DFT results

*CH<sub>3</sub>N → *CH<sub>2</sub>N + *H over Mo(321) / optB88-vdW//rev-vdW-DF2 (remark: not checked against measurements) / reaction energy at infinite separation of the adsorbed species: -0.48 eV
the reaction Ru(CH2C(CH)CH2)(CO)3* → Ru(CO)3* + CH2C(CH)CH2* on Ru(10-11) / optB88-vdW//rev-vdW-DF2 (remark: this method puts whole depositions too far uphill; a ligand is bound by another atom than usual) / reaction energy at infinite separation of the adsorbed species: 0.08 eV
amorphous Si<sub>3</sub>N<sub>4</sub> surface with 4.3 NH<sub>2</sub> nm⁻² and 4.3 NH nm⁻², reaction [C5H7O2]* + Ru(dmbd)(CO)3 → [C5H7O2]Ru(dmbd)(CO)2* + CO (Ru(dmbd)(CO)3 = tricarbonyl(2,3-dimethylbutadiene)ruthenium) at a full inhibitor layer of acetylacetone (enol) (bound by Hacac + NH2* → C5H7O2* + NH3; 3.4 per nm²), 1.16 nm² cell / rev-vdW-DF2//r2SCAN+rVV10 (remark: not checked against measurements; its edge-sharing tetrahedra may be unusually reactive; one patch of a glass that a learned potential made; the slab has a lower form) / adsorbed-product state energy with respect to the isolated reactants: 0.57 eV / overall energy change of reaction from isolated reactants to isolated products: 0.77 eV
clean Si(001)-(2×1) with one Ge atom in the nearest equivalent top-layer site not bonded to the reaction site, reaction PH3(g) → PH2* + H* (dissociative adsorption) at the two atoms of one dimer (bare Si and bare Si), 2.36 nm² cell / r2SCAN+rVV10 (remark: not checked against measurements) / reaction energy relative to the separated reactants: -2.36 eV
otherwise clean Si<sub>0.75</sub>Ge<sub>0.25</sub>(001)(2×1), reaction Cl* + H* → HCl(g) (recombinative desorption) at neighbouring atoms of two dimers in one row (Si-Cl and Si-H), 2.41 nm² cell / RPBE//r2SCAN+rVV10 (remark: not checked against measurements; one random arrangement of the alloy) / ΔE<sub>rxn</sub> (separated products): 2.09 eV
reaction Hhfac* → hfac* + H* on Rh(211), Hhfac: hexafluoroacetylacetone (enol), hfac: hexafluoroacetylacetonate / rev-vdW-DF2 (remark: not checked against measurements) / reaction energy at infinite separation of the adsorbed species: -0.15 eV
CH<sub>2</sub>CC* -> CHCC* + H* on PtSi(011) with Si termination, in the b < a < c setting / r2SCAN+rVV10//rev-vdW-DF2 (remark: not checked against measurements) / reaction energy at infinite separation of the adsorbed species: 0.73 eV
SiBCN (amorphous, 8 at% H, model formula Si<sub>28</sub>B<sub>24</sub>N<sub>54</sub>C<sub>8</sub>H<sub>10</sub>), reaction Si-N + NH3 → Si-NH2 + H-N of one molecule with one Si-N bond, at one 1.74 Å bond picked as typical, with the attacked Si bonded to 4 N, and the leaving N to 1 B and 2 Si at angles of 116° and 121° to the bond / PBE0-D3(BJ) on r2SCAN+rVV10 geometries (remark: the same calculation in r2SCAN+rVV10 missed its lab check on reaction energies; the glass is a bond-switching model; other bonds change too; this glass's gap and easiest reactions may be those of defects; the attacked bond doesn't fully break) / net reaction energy E<sub>rxn</sub> (reference: molecule in vacuum and empty glass matrix, negative values favorable): 1.41 eV
hydroxylated monoclinic ZrO<sub>2</sub> (-111) surface with a bridging OH density of 4.5 nm⁻², reaction O-H* + HfCp2Cl2 → O-Hf(C5H5)Cl2* + CpH (HfCp2Cl2 = dichlorobis(cyclopentadienyl)hafnium), 1.33 nm² cell / ωB97M-V//r2SCAN+rVV10 (remark: not checked against measurements; other bonds change too) / overall energy change of reaction from isolated reactants to isolated products: -1.76 eV
reaction Ti(N(CH3)2)(Cp)* → Ti(N(CH3)2)* + (Cp)* on N/Ti-terminated TiN(100) / r2SCAN+rVV10//rev-vdW-DF2 (remark: this method puts whole depositions too far uphill) / reaction energy at infinite separation of the adsorbed species: 2.02 eV
SiFI3* → SiI3* + F* on the Si-terminated NbSi2(10-12) surface / rev-vdW-DF2 (remark: not checked against measurements) / reaction energy at infinite separation of the adsorbed species: -0.92 eV
decomposition of surface-bound CCCCC to surface CCCC and a C adatom on Si-terminated tetragonal WSi<sub>2</sub>(112) / r2SCAN+rVV10//rev-vdW-DF2 (remark: not checked against measurements; the surface itself rearranges) / reaction energy at infinite separation of the adsorbed species: 0.92 eV
elementary step COH* → CO* + H* at the Al/Ni-terminated (110) surface of NiAl / r2SCAN+rVV10//rev-vdW-DF2 (remark: not checked against measurements) / reaction energy at infinite separation of the adsorbed species: -1.18 eV
bare Co(0001), reaction MoO2Cl2 → MoO2Cl* + Cl* at a full inhibitor layer of ethanol (bound by EtOH → C2H5O* + ½ H2; 5.4 per nm²), less one molecule per cell,, 1.47 nm² cell / optB88-vdW//r2SCAN+rVV10 (remark: not checked against measurements; the reference layer relaxed to a lower form) / adsorbed-product state energy with respect to the isolated reactants: -1.99 eV
cyclo[C(CHC)CHCHCHCH]* → cyclo[C(CHC)CCHCHCH]* + H* on the Al-terminated (100) surface of RuAl / optB88-vdW//rev-vdW-DF2 (remark: not checked against measurements) / reaction energy at infinite separation of the adsorbed species: 0.33 eV
H-free a-SiO_xC_y with 9 at.% C (cell composition Si<sub>42</sub>C<sub>10</sub>O<sub>64</sub>), reaction Si-O + H2 → Si-H + H-O of one molecule with one Si-O bond, at one 1.68 Å bond picked for a low product, with the attacked Si bonded to 3 O and 1 C, and the leaving O to 2 Si at an angle of 125° to the bond / r2SCAN on r2SCAN+rVV10 geometries (remark: the same calculation in r2SCAN+rVV10 missed its lab check on reaction energies; the glass is a bond-switching model) / net reaction energy E<sub>rxn</sub> (reference: molecule in vacuum and empty glass matrix, negative values favorable): -0.37 eV
*SiH<sub>3</sub>I → *SiH<sub>2</sub>I + *H over Cu(111) / RPBE//rev-vdW-DF2 (remark: not checked against measurements) / reaction energy at infinite separation of the adsorbed species: -0.66 eV
reaction acac* → CH3C(CH)O* + CH3CO* on Ir(111), acac: acetylacetonate / optB88-vdW//rev-vdW-DF2 (remark: not checked against measurements) / reaction energy at infinite separation of the adsorbed species: -0.70 eV
*CH<sub>3</sub>CH<sub>2</sub>I → *C<sub>2</sub>H<sub>5</sub> + *I over Ni(111) / rev-vdW-DF2 (remark: not checked against measurements) / reaction energy at infinite separation of the adsorbed species: -1.13 eV
*Al(C<sub>2</sub>H<sub>5</sub>)<sub>2</sub> + *CuI → *Al(C<sub>2</sub>H<sub>5</sub>)<sub>2</sub>I + *Cu on Al-terminated θ-phase CuAl<sub>2</sub>(001) / optB88-vdW//rev-vdW-DF2 (remark: this method puts whole depositions too far uphill; the surface itself rearranges) / reaction energy at infinite separation of the adsorbed species: -0.10 eV
non-crystalline HfO<sub>2</sub> with 6.7 surface OH groups per square nanometer, reaction HfCl4 → HfCl3* + Cl* at a full inhibitor layer of aniline (bound by aniline + OH* → C6H6N* + H2O; 4.2 per nm²), 1.19 nm² cell / optB88-vdW//r2SCAN+rVV10 (remark: not checked against measurements; one patch of a glass that a learned potential made; other bonds change too) / adsorbed-product state energy with respect to the isolated reactants: 0.87 eV
the reaction CH2C* → CHC* + H* on Si-terminated C49-TiSi2(021) (axes a < c < b) / rev-vdW-DF2 (remark: not checked against measurements) / reaction energy at infinite separation of the adsorbed species: 0.01 eV
clean amorphous InGaZnO<sub>4</sub> surface, reaction HfCl3* → HfCl2* + Cl* (further dissociation; following HfCl4 → HfCl3* + Cl*; the grafted Hf is bonded to three O of the surface), 1.16 nm² cell / r2SCAN+rVV10 (remark: not checked against measurements; one patch of a glass that a learned potential made; other bonds change too) / reaction energy: 0.28 eV
hydrogenated amorphous silicon carbon nitride (SiCN:H) with 39 at.% H (model composition Si<sub>36</sub>N<sub>22</sub>C<sub>28</sub>H<sub>54</sub>), reaction Si-C + HCl → Si-Cl + H-C of one molecule with one Si-C bond, mean over 3 typical bonds / r2SCAN+rVV10 (remark: this method missed its lab check on reaction energies; the glass is a bond-switching model; many such bonds gave no path) / net reaction energy E<sub>rxn</sub> (reference: molecule in vacuum and empty glass matrix, negative values favorable): 0.37 eV
H/Ge(001)-(2×1) (H on the remaining sites, one As at the other end of the first atom's dimer), reaction Cl* + H* → HCl(g) (recombinative desorption) at neighbouring atoms of two dimers in one row (Ge-Cl and Ge-H), no H on As, 2.56 nm² cell / rev-vdW-DF2//r2SCAN+rVV10 (remark: not checked against measurements) / ΔE<sub>rxn</sub> (separated products): 1.85 eV
reaction W((CH3)3CN)2(N(CH3)2)2* + O* → W(CH3C(CH2)(CH3)N)((CH3)3CN)(N(CH3)2)2* + OH* on W(110) / optB88-vdW//rev-vdW-DF2 (remark: this method puts whole depositions too far uphill) / reaction energy at infinite separation of the adsorbed species: 0.71 eV
clean Si(001)-(2×1) apart from the reaction site, reaction Ge2H5* → GeH2* + GeH3* (decomposition of an adsorbed fragment; the group's GeH3 moves to a surface Si atom that is bonded to its site, and its Ge atom bonds to a surface Si atom that is bonded to its site) at neighbouring atoms of two dimers in one row (Si-Ge2H5 and Si-H), 2.36 nm² cell / rev-vdW-DF2//r2SCAN+rVV10 (remark: not checked against measurements) / reaction energy for forming the product at the most favorable site found: -0.99 eV
*SiI<sub>2</sub>CH<sub>3</sub> → *SiICH<sub>3</sub> + *I on t-MoSi<sub>2</sub>(112) (tetragonal phase, Si-terminated) / rev-vdW-DF2 (remark: not checked against measurements) / reaction energy at infinite separation of the adsorbed species: -0.41 eV
non-crystalline SiO<sub>2</sub> with 4.1 surface OH groups per square nanometer, reaction [C2H3O2]* + MoO2Br2 → Br* + [C2H3O2]MoO2Br at a full inhibitor layer of acetic acid (bound by AcOH + OH* → C2H3O2* + H2O; 3.4 per nm²), 1.45 nm² cell / HSE06-D3(BJ)//r2SCAN+rVV10 (remark: not checked against measurements; one patch of a glass that a learned potential made; the slab has a lower form) / overall energy change of reaction from isolated reactants to isolated products: 0.73 eV
the reaction AlI* → Al* + I* on Al/Co-terminated CoAl(110) / r2SCAN+rVV10//rev-vdW-DF2 (remark: this method puts whole depositions too far uphill; the slab's lower magnetic state isn't used) / reaction energy at infinite separation of the adsorbed species: -0.18 eV
reaction Ta(CH3)3Cl2* + AlCl3* → Ta(CH3)3Cl* + AlCl4* on the Al-terminated Al3Ta(110) surface / optB88-vdW//rev-vdW-DF2 (remark: this method puts whole depositions too far uphill; an adsorbed state has a lower form, perhaps behind a barrier) / reaction energy at infinite separation of the adsorbed species: -1.46 eV
reaction MoH2Cp2* → MoH2(Cp)* + (Cp)* on Mo/N-terminated β-Mo2N(001) / RPBE//rev-vdW-DF2 (remark: this method puts whole depositions too far uphill) / reaction energy at infinite separation of the adsorbed species: -0.51 eV